{"formula": "pristine TiN(100) compared to amorphous Si3N4 bearing NH2 (4.3 nm⁻²) and NH (4.3 nm⁻²)", "case": "initial uptake of SiH2I2 after the inhibitor aniline (100 Pa; a layer with a one-molecule gap in each cell wherever it stays), 10 Pa precursor partial pressure", "xc": "transition-state theory on optB88-vdW//r2SCAN+rVV10 (no better than guessing on published processes)", "remark": "r2SCAN+rVV10 missed its lab check on sticking probabilities; first steps on ideal surfaces, not a film's selectivity; one patch of a glass that a learned potential made; the limits are for a further step that takes 1 s or no time; the slab has a lower form; this approach missed its lab check on selectivity; uptake on TiN(100) may be too high", "lower limit of log10 of the uptake rate on TiN(100) over that on Si3N4 at 250 °C": -8.7, "lower limit of log10 of the uptake rate on TiN(100) over that on Si3N4 at 400 °C": -9.2, "lower limit of log10 of the uptake rate on TiN(100) over that on Si3N4 at 550 °C": -9.5, "upper limit of the common logarithm of the ratio of the uptake rate on the (100) surface of TiN to that on Si3N4 at 250 °C": 0.6, "upper limit of the common logarithm of the ratio of the uptake rate on the (100) surface of TiN to that on Si3N4 at 400 °C": 1.0, "upper limit of the common logarithm of the ratio of the uptake rate on the (100) surface of TiN to that on Si3N4 at 550 °C": 1.3}